Within r²SCAN+D3(BJ), In8Se7S (space group R3m) is found to have a formation enthalpy of -0.7 eV per atom.
Within DFT-LDA, a (010)-oriented surface of lead(II) titanate (space group C2/m) (thickness t = 5.7 Å) is found to have a computed minimum direct band gap of 2.379 eV.
Within rVV10, a neutral Se monovacancy (VSe) (site 4 of 6) in MoZrPdSe6 (space group Cm) (27-atom supercell) is found to have a N(E) within ~0.4 eV of E_F of 0.370 states/eV per atom.
Within r²SCAN+D3(BJ)+SOC, CdMgSe2 (space group I-42d) is found to have a cell volume per atom of 27 Å³ per atom.
A Hf dopant on a Nb site (HfNb) in Al3Pd2Nb (space group P4/mmm) (sublattice concentration 1/4) was studied in MS-B86bl (remark: doubtful: it includes the strain energy of another functional's geometry), where its substitution energy equals -0.3 eV.
Within GGA-PBEsol, a (111)-oriented surface of AuCu3-type In3Yb (thickness t = 13.2 Å) is found to have a surface formation energy of 0.8 J m-2.
A Pt dopant on an Ag site (PtAg) in AgRuY2C (space group P4/mmm) (sublattice concentration 1/6) was studied in GAM, where its N(E) within ~0.4 eV of E_F equals 0.530 states/eV per atom.
Within HISS, an atomically thin sheet of SbSeCl is found to have an E_vac − E_CBM of 4.6 eV.